Simulation summary

crystal & symmetry & method & calculated band gap [eV] & lab value \\
\hline
aluminum antimonide & F$\bar{4}$3m, #216 & hybrid DFT (HSE06) & 1.7 & band gap = 1.6 eV (sphalerite, 298 K) \\
ordered Mg$_{1.5}$Zn$_{1.5}$Ga$_{0.5}$Al$_{1.5}$O$_{6}$ & Cm, #8 & HSE06@PBE & 4.2 & - \\